Simulation summary

2H-MoTe2 (space group P63/mmc) with As replacing 1% of the Te atoms (2.6×10²⁰ cm⁻³) (layered bulk, ordered array of neutral dopants, undoped r2SCAN+rVV10 cell) was studied in r2SCAN on r2SCAN+rVV10 geometries (remark: not checked against measurements), where its SOC-induced change in E_VBM − EF (undoped host, rigid-band approximation, same hole concentration) equals -0.013 eV. Within DFT (r2SCAN), GaAlAs2:Be (P-4m2, [Be] = 3.4×10²⁰ cm⁻³, 3.12% of Ga sites) (ordered alloy supercell, periodic charge-neutral doping, pristine r2SCAN lattice constants) (remark: not checked against measurements) is found to have a SOC-induced change in E_VBM − EF (undoped host, rigid-band approximation, same hole concentration) of 0.074 eV. Hf-substituted InP (F-43m, 3.12% Hf occupancy on the In site, 6.1×10²⁰ cm⁻³) (periodic doping with neutral atoms, cell held at the pristine r2SCAN+rVV10 size and shape) was studied in DFT (r2SCAN) (remark: not checked against measurements; dopant states pin the Fermi level, so the carrier count is an estimate), where its SOC correction to EF − EC in a rigid-band model of the pristine host at equal electron density equals -0.001 eV. Hg-substituted InAs (F-43m, 3.12% Hg occupancy on the In site, 5.6×10²⁰ cm⁻³) (periodic doping with neutral atoms, cell held at the pristine r2SCAN+rVV10 size and shape) was studied in DFT (r2SCAN) (remark: not checked against measurements), where its SOC-induced change in E_VBM − EF (undoped host, rigid-band approximation, same hole concentration) equals 0.095 eV.